HSE06, as a correction to r2SCAN+rVV10 predicts that the (001) surface of AgIn3As2Te2 [P-4m2] has an ionisation energy by HSE06 of 5.07 eV and an electron affinity by HSE06 at the most stable face of 4.50 eV.

HSE06, as a correction to r2SCAN+rVV10 predicts that the (0001) facet of trigonal InGeTe₃ [P3̄1m, #162] has an ionisation energy by HSE06 of 5.34 eV and an electron affinity by HSE06 at the most stable face of 4.67 eV.